PW91 run on tetragonal Ba2HfO4 in I4/mmm (remark: doubtful: it includes the strain energy of another functional's geometry) finished: formation energy = -3.16 eV/atom